Simulation summary

gaseous YCl3(PMe3), name: trichloro(trimethylphosphine)yttrium / ωB97M-V//ωB97X-D3(BJ) / root-mean-square radius of the orbital emptied by vertical ionization: 2.2 Å